Calculated properties

Compound  Case  Method  Remark  Result
cleavage of the Si–O bond by H3PO4 in water for the SiF3-OSi(OH)3 cluster model of SiO2  no further explicit waters, etchant at 1 mol/L, associative path  PBE0-D3(BJ)/SMD//B3LYP-D4  this method missed its lab check  complexation free energy at 25 °C (reactant complex minus separated reactants) 7.7 kJ/mol; Gibbs free energy of the first transition state (Si-O bond formation) relative to the separated reactants at 25 °C 18.9 kJ/mol; Gibbs free energy of the first intermediate (adduct) relative to the separated reactants at 25 °C 10.7 kJ/mol; G(INT2, adduct) − G(separated reactants) at 25 °C 47.7 kJ/mol; ΔG(TS3, Si–O cleavage) vs. separated reactants at 25 °C 57.9 kJ/mol; Gibbs free energy of the product complex relative to the separated reactants at 25 °C 31.8 kJ/mol
the aqueous cleavage of the Si-N bond of SiF3-N(CH3)2 (a cluster model of SiCN) by HF  3 further explicit waters, etchant at 1 mol/L, associative path  DLPNO-CCSD(T)/CBS//B3LYP-D4 plus ωB97M-V/SMD solvation  this method missed its lab check  complexation free energy at 25 °C (reactant complex minus separated reactants) 33.1 kJ/mol; free energy of TS1 (Si–F formation with H transfer) relative to the isolated reactants at 25 °C 55.0 kJ/mol; Gibbs free energy of the first intermediate (adduct) relative to the separated reactants at 25 °C 24.5 kJ/mol; G(INT2, adduct) − G(separated reactants) at 25 °C -68.5 kJ/mol; ΔG‡ for Si-O bond formation via TS3 measured from the separated reactants at 25 °C -53.7 kJ/mol; free energy of adduct intermediate IM3 with respect to the isolated reactants at 25 °C -81.0 kJ/mol
cleavage of the Ta–O bond by HF in water for the TaO(OH)2-OTaO(OH)2 cluster model of Ta2O5  no further explicit waters, etchant at 1 mol/L, a path on which the metal first binds the new group  PBE0-D3(BJ)/SMD//B3LYP-D4  this method missed its lab check; includes the metal's uptake of water; the metal may hold too few waters; forms with a further bridge, which can be much lower, were left out  complexation free energy at 25 °C (reactant complex minus separated reactants) -10.3 kJ/mol; free energy of TS1 (Ta–F formation with H transfer) relative to the isolated reactants at 25 °C -2.5 kJ/mol; ΔG(separated reactants → intermediate) at 25 °C, with the bond still intact and a new ligand other than water on the metal -61.8 kJ/mol; G(TS2) − G(separated reactants) for the Ta–O bond-breaking step at 25 °C 1.4 kJ/mol; Gibbs free energy of the product complex relative to the separated reactants at 25 °C -16.6 kJ/mol
neutral aqueous hydrolysis of Si(OSiH3)F2–OSiH3 (a cluster mimicking SiO2) at the Si–O bond  without additional explicit water molecules, etchant 1 mol L⁻¹, direct path (no adduct)  ωB97M-V/C-PCM//B3LYP-D4  this method missed its lab check  complexation free energy at 25 °C (reactant complex minus separated reactants) 13.0 kJ/mol; free-energy level of the transition state relative to the separated reactants, Si-O bond making with Si-O scission and H transfer, 25 °C 127.1 kJ/mol; Gibbs free energy of the product complex relative to the separated reactants at 25 °C 27.5 kJ/mol
aqueous Si-Si bond oxidation reaction Si(SiH3)(OH)2-SiH3 + H2O2 (cluster model of silicon)  stepwise oxidative pathway, 1 M etchant, 2 added explicit waters  LC-ωPBE-D3(BJ)/SMD//B3LYP-D4  this method missed its lab check  complexation free energy at 25 °C (reactant complex minus separated reactants) 19.1 kJ/mol; Gibbs free energy of the first intermediate (adduct) relative to the separated reactants at 25 °C 84.5 kJ/mol; G(INT2, adduct) − G(separated reactants) at 25 °C 43.6 kJ/mol; Gibbs energy of the third transition state relative to the separated reactants (Si-O forming, Si-Si breaking, O-O breaking and H transfer, 25 °C) 101.2 kJ/mol; Gibbs free energy of the product complex relative to the separated reactants at 25 °C -521.7 kJ/mol
aqueous-phase Al–N bond scission in the AlN cluster model Al(OH)2(H2O)-NHAl(OH)2(H2O) by CH3COOH  3 extra explicit H2O, [etchant] = 1 M, incoming ligand coordinates to the metal first  ωB97M-V/SMD//B3LYP-D4  this method missed its lab check; includes the metal's uptake of water; the metal may hold too few waters; forms with a further bridge, which can be much lower, were left out  complexation free energy at 25 °C (reactant complex minus separated reactants) -19.8 kJ/mol; free energy of TS1 (Al–O formation with H transfer) relative to the isolated reactants at 25 °C -2.0 kJ/mol; ΔG(separated reactants → intermediate) at 25 °C, with the bond still intact and a new ligand other than water on the metal -29.5 kJ/mol; Gibbs free energy of the product complex relative to the separated reactants at 25 °C -73.4 kJ/mol
the aqueous oxidation of the Si-Si bond of Si(SiH3)F2-SiH3 (a cluster model of silicon) by HO2⁻  1 further explicit water, etchant at 1 mol/L, multistep oxidation  LC-ωPBE-D3(BJ)/SMD//B3LYP-D4  this method missed its lab check; with so few waters the separated reactants lie too high, so the etchant seems too reactive  complexation free energy at 25 °C (reactant complex minus separated reactants) 23.2 kJ/mol; Gibbs free energy of the first intermediate (adduct) relative to the separated reactants at 25 °C 12.4 kJ/mol; free energy of the second transition state with respect to the isolated reactants, Si–O bond making and Si–O bond breaking, 25 °C 16.9 kJ/mol; Gibbs energy of the second intermediate relative to the separated reactants, with the bond intact, 25 °C 2.0 kJ/mol; Gibbs energy of the third transition state relative to the separated reactants (Si-O forms and Si-O breaks, 25 °C) 10.4 kJ/mol; free energy of adduct intermediate IM3 with respect to the isolated reactants at 25 °C -52.5 kJ/mol
neutral aqueous hydrolysis of WO2(OH)–OWO2OH (a cluster mimicking WO3) at the W–O bond  hydrolysis pathway, in pure water, 6 extra water molecules treated explicitly  ωB97M-V/SMD//B3LYP-D4  this method missed its lab check; includes the metal's uptake of water; the metal may hold too few waters; forms with a further bridge, which can be much lower, were left out  complexation free energy at 25 °C (reactant complex minus separated reactants) -75.3 kJ/mol; G(TS) − ΣG(isolated reactants) for W–O bond cleavage at 25 °C -23.2 kJ/mol; Gibbs free energy of the product complex relative to the separated reactants at 25 °C -38.8 kJ/mol
the aqueous cleavage of the Si-Si bond of SiH(SiH3)(OH)-SiH3 (a cluster model of silicon) by F⁻ with NH4⁺  3 further explicit waters, etchant at 1 mol/L, its parts already together, associative path  PBE0-D3(BJ)/SMD//B3LYP-D4  this method missed its lab check  complexation free energy at 25 °C (reactant complex minus separated reactants) 12.0 kJ/mol; Gibbs free energy of the first transition state (Si-F bond formation) relative to the separated reactants at 25 °C 44.9 kJ/mol; Gibbs free energy of the first intermediate (adduct) relative to the separated reactants at 25 °C 34.8 kJ/mol; Gibbs energy change from the separated reactants to transition state 2 (Si–Si bond scission) at 25 °C 62.2 kJ/mol; ΔG of the second intermediate vs. separated reactants (bond broken, new group bound to the center, 25 °C) 57.3 kJ/mol; G(TS3, H transfer) − G(isolated reactants) at 25 °C 49.7 kJ/mol
aqueous cleavage of the Si-O bond of the silicon oxynitride cluster model Si(NH2)(OH)2-OSiH3 by F⁻ with NH4⁺  reactants plus 3 explicit H2O, preformed etchant complex conc. 1 M, associative mechanism  r2SCAN-D4/SMD//B3LYP-D4  this method missed its lab check  complexation free energy at 25 °C (reactant complex minus separated reactants) 6.6 kJ/mol; Gibbs free energy of the first transition state (Si-F bond formation) relative to the separated reactants at 25 °C 29.4 kJ/mol; G_rel of the intermediate (adduct, 25 °C, separated reactants as reference) 19.0 kJ/mol; G(TS2) − G(separated reactants) for the Si–O bond-breaking step at 25 °C 49.4 kJ/mol; Gibbs free energy of the product complex relative to the separated reactants at 25 °C -12.0 kJ/mol
aqueous cleavage of the Si-C bond of SiF3-CH2OH (a cluster model of a low-k film, as made or after a plasma) by water  associative route in pure H₂O, 3 explicit waters in addition to the reactants  LC-ωPBE-D3(BJ)/SMD//B3LYP-D4  this method missed its lab check  complexation free energy at 25 °C (reactant complex minus separated reactants) 18.5 kJ/mol; free energy of TS1 (Si–O formation with H transfer) relative to the isolated reactants at 25 °C 51.3 kJ/mol; G_rel of the intermediate (adduct, 25 °C, separated reactants as reference) 6.3 kJ/mol; second-transition-state Gibbs free energy relative to the reactant asymptote, Si-O forms, Si-C breaks and H transfer, 25 °C 128.4 kJ/mol; Gibbs free energy of the product complex relative to the separated reactants at 25 °C -90.9 kJ/mol
Si–H cleavage reaction of Si(OH)3-H with NH2O⁻ in water  extra explicit waters: 3, etchant: 1 M, mechanism: associative  r2SCAN-D4/SMD//B3LYP-D4  this method missed its lab check  complexation free energy at 25 °C (reactant complex minus separated reactants) -32.6 kJ/mol; Gibbs free energy of the first transition state (Si-O bond formation) relative to the separated reactants at 25 °C 7.8 kJ/mol; Gibbs free energy of the first intermediate (adduct) relative to the separated reactants at 25 °C 0.2 kJ/mol; G(TS2) − G(separated reactants) for the Si–H bond-breaking step at 25 °C 31.7 kJ/mol; ΔG of the second intermediate vs. separated reactants (bond broken, new group bound to the center, 25 °C) 0.1 kJ/mol; Gibbs free energy of the product complex relative to the separated reactants at 25 °C -101.4 kJ/mol
aqueous-phase F⁻ attack that cleaves the Si–N bond of the SiN_x model cluster Si(OH)3-NHSi(NH2)3  extra explicit waters: 3, etchant: 1 M, mechanism: associative  ωB97M-V/C-PCM//B3LYP-D4  this method missed its lab check  complexation free energy at 25 °C (reactant complex minus separated reactants) 15.4 kJ/mol; Gibbs free energy of the first transition state (Si-F bond formation) relative to the separated reactants at 25 °C 48.4 kJ/mol; Gibbs free energy of the first intermediate (adduct) relative to the separated reactants at 25 °C 40.8 kJ/mol; TS2 free energy vs. free reactants (2 H transfers, 25 °C) 70.1 kJ/mol; G(INT2, adduct) − G(separated reactants) at 25 °C 45.7 kJ/mol; ΔG(TS3, Si–N cleavage) vs. separated reactants at 25 °C 54.1 kJ/mol
the aqueous oxidation of the Si-H bond of SiF3-H by H2O2 with F⁻  3 further explicit waters, etchant at 1 mol/L, its parts already together, multistep oxidation  ωB97M-V/C-PCM//B3LYP-D4  this method missed its lab check  complexation free energy at 25 °C (reactant complex minus separated reactants) 18.0 kJ/mol; Gibbs free energy of the first intermediate (adduct) relative to the separated reactants at 25 °C 8.2 kJ/mol; free energy of the second transition state (Si–O bond formation and hydrogen transfer) with respect to the isolated reactants at 25 °C 26.1 kJ/mol; G(INT2, adduct) − G(separated reactants) at 25 °C -1.5 kJ/mol; ΔG(TS3, Si–O cleavage) vs. separated reactants at 25 °C 4.7 kJ/mol; free energy of adduct intermediate IM3 with respect to the isolated reactants at 25 °C -4.9 kJ/mol
breaking of the silicon–silicon bond in SiH3-SiH3 (a molecular model of silicon) by the OH⁻ ion in water  1 extra explicit H2O, 1 M etchant, associative mechanism  DLPNO-CCSD(T)/CBS//B3LYP-D4 plus ωB97M-V/SMD solvation  this method missed its lab check; with so few waters the separated reactants lie too high, so the etchant seems too reactive  complexation free energy at 25 °C (reactant complex minus separated reactants) 27.2 kJ/mol; Gibbs free energy of the first transition state (Si-O bond formation) relative to the separated reactants at 25 °C 39.9 kJ/mol; Gibbs free energy of the first intermediate (adduct) relative to the separated reactants at 25 °C 14.6 kJ/mol; Gibbs energy change from the separated reactants to transition state 2 (Si–Si bond scission) at 25 °C 25.0 kJ/mol; ΔG of the second intermediate vs. separated reactants (bond broken, new group bound to the center, 25 °C) -4.5 kJ/mol; G(TS3, H transfer) − G(isolated reactants) at 25 °C 1.2 kJ/mol
the aqueous cleavage of the Si-N bond of Si(NHSiH3)(NH2)2-NH2 (a cluster model of silicon nitride) by OH⁻ with N(CH3)4⁺  3 further explicit waters, etchant at 1 mol/L, its parts already together, associative path  r2SCAN-D4/SMD//B3LYP-D4  this method missed its lab check  complexation free energy at 25 °C (reactant complex minus separated reactants) 16.7 kJ/mol; Gibbs free energy of the first transition state (Si-O bond formation) relative to the separated reactants at 25 °C 66.9 kJ/mol; Gibbs free energy of the first intermediate (adduct) relative to the separated reactants at 25 °C 30.4 kJ/mol; G(INT2, adduct) − G(separated reactants) at 25 °C 8.4 kJ/mol; free energy of adduct intermediate IM3 with respect to the isolated reactants at 25 °C 14.3 kJ/mol; Gibbs free energy of the product complex relative to the separated reactants at 25 °C -49.0 kJ/mol
oxidation of the Si-H linkage of cluster SiH(NH2)2-H (H-rich nitride/polysilazane model) by H2O2 in H2O  stepwise oxidative pathway, 1 M etchant, 3 added explicit waters  r2SCAN-D4/SMD//B3LYP-D4  this method missed its lab check  complexation free energy at 25 °C (reactant complex minus separated reactants) 10.4 kJ/mol; ΔG(separated reactants → TS1) for Si-O formation with 2 H transfers at 25 °C 45.6 kJ/mol; Gibbs free energy of the first intermediate (adduct) relative to the separated reactants at 25 °C 32.0 kJ/mol; G(INT2, adduct) − G(separated reactants) at 25 °C -18.3 kJ/mol; Gibbs free energy of TS3 (Si–O bond formation with H transfer) relative to the separated reactants at 25 °C 26.8 kJ/mol; free energy of adduct intermediate IM3 with respect to the isolated reactants at 25 °C 7.9 kJ/mol
aqueous cleavage of the Si-N bond of Si(OSi(OH)3)(OH)2-NHSiH3 (a cluster model of nitride with silica on it) by HF  extra explicit waters: 3, etchant: 1 M, mechanism: associative  PBE0-D3(BJ)/SMD//B3LYP-D4  this method missed its lab check  complexation free energy at 25 °C (reactant complex minus separated reactants) 10.8 kJ/mol
aqueous cleavage of the Ti-N bond of Ti(OOH)(OH)2-NHTi(OH)3 (a cluster model of titanium nitride in peroxide) by HF with H3O⁺  3 additional explicit water molecules, 1 M preassociated etchant, incoming ligand binds to the metal first  PBE0-D3(BJ)/SMD//B3LYP-D4  this method missed its lab check; includes the metal's uptake of water; the metal may hold too few waters; forms with a further bridge, which can be much lower, were left out  complexation free energy at 25 °C (reactant complex minus separated reactants) -36.3 kJ/mol; Gibbs free energy of the first transition state (Ti-F bond formation) relative to the separated reactants at 25 °C -4.8 kJ/mol; ΔG(separated reactants → intermediate) at 25 °C, with the bond still intact and a new ligand other than water on the metal -59.3 kJ/mol; G(TS2) − G(separated reactants) for the Ti–N bond-breaking step at 25 °C -35.9 kJ/mol; Gibbs free energy of the product complex relative to the separated reactants at 25 °C -136.5 kJ/mol
aqueous-phase rupture of the Si-H bond of the Si model Si(SiH3)(OH)2-H by F⁻ accompanied by NH4⁺  reactants plus 3 explicit H2O, preformed etchant complex conc. 1 M, associative mechanism  ωB97M-V/SMD//B3LYP-D4  this method missed its lab check  complexation free energy at 25 °C (reactant complex minus separated reactants) 14.1 kJ/mol; Gibbs free energy of the first transition state (Si-F bond formation) relative to the separated reactants at 25 °C 31.2 kJ/mol; G_rel of the intermediate (adduct, 25 °C, separated reactants as reference) 22.8 kJ/mol; relative Gibbs energy of TS2 (Si-H cleavage and H transfer, 25 °C, separated reactants = 0) 64.1 kJ/mol; Gibbs free energy of the product complex relative to the separated reactants at 25 °C -64.8 kJ/mol
oxidation of the Si–Ge bond in the SiGe cluster model SiF3-Ge(GeH3)3 by HO2⁻ in water  stepwise oxidative pathway, 1 M etchant, 3 added explicit waters  r2SCAN-D4/SMD//B3LYP-D4  this method missed its lab check  complexation free energy at 25 °C (reactant complex minus separated reactants) 19.2 kJ/mol; G_rel of the intermediate (adduct, 25 °C, separated reactants as reference) -57.3 kJ/mol; Gibbs energy at 25 °C of the 2nd TS (forming bond Ge–O, breaking bonds Si–Ge and O–O, one hydrogen transfer) minus that of the separated reactants -63.1 kJ/mol; Gibbs free energy of the product complex relative to the separated reactants at 25 °C -499.2 kJ/mol
scission by HF(aq) with H3PO4(aq) of the Si–N bond in the Si(NH2)F2-N(SiH3)2 cluster model of SiN_x  reactants plus 3 explicit H2O, preformed etchant complex conc. 1 M, associative mechanism  r2SCAN-D4/SMD//B3LYP-D4  this method missed its lab check  complexation free energy at 25 °C (reactant complex minus separated reactants) 18.4 kJ/mol; Gibbs free energy of the first intermediate (adduct) relative to the separated reactants at 25 °C -32.0 kJ/mol; Gibbs free energy of TS2 (Si–O bond formation) relative to the separated reactants at 25 °C -13.0 kJ/mol; free energy of adduct intermediate IM3 with respect to the isolated reactants at 25 °C -73.9 kJ/mol; G(TS4) − G(separated reactants) for Si-N cleavage at 25 °C -46.7 kJ/mol; Gibbs free energy of the product complex relative to the separated reactants at 25 °C -77.8 kJ/mol
the aqueous oxidation of the Si-H bond of Si-H on the dimer of a nine-atom cage cut from Si(100) and capped with H (a cluster model of silicon) by H2SO5  3 further explicit waters, etchant at 1 mol/L, its parts already together, one-step oxidation  ωB97M-V/C-PCM//B3LYP-D4  this method missed its lab check  complexation free energy at 25 °C (reactant complex minus separated reactants) 30.1 kJ/mol; Gibbs free energy of the product complex relative to the separated reactants at 25 °C -391.8 kJ/mol
NH4⁺-assisted Ge–Si cleavage by aqueous HF2⁻ in the Ge(OH)3-SiH3 model of SiGe  reactants plus 3 explicit H2O, preformed etchant complex conc. 1 M, associative mechanism  ωB97M-V/SMD//B3LYP-D4  this method missed its lab check  complexation free energy at 25 °C (reactant complex minus separated reactants) 10.9 kJ/mol; Gibbs free energy of the first transition state (Ge-F bond formation) relative to the separated reactants at 25 °C 39.9 kJ/mol; G_rel of the intermediate (adduct, 25 °C, separated reactants as reference) 32.6 kJ/mol; ΔG(separated reactants → TS2) for Ge–Si bond cleavage with 2 transfers of H at 25 °C 162.2 kJ/mol; Gibbs free energy of the product complex relative to the separated reactants at 25 °C 6.8 kJ/mol